Simulation summary

[TM] CrMnFeNi5 in Immm, no. 71 (remark: doubtful: it includes the strain energy of another functional's geometry): energy of mixing ΔE_mix (reference states: CrFe2Ni5 and CrMn2Ni5, both in space group I4/mmm) = -40.14 meV atom⁻¹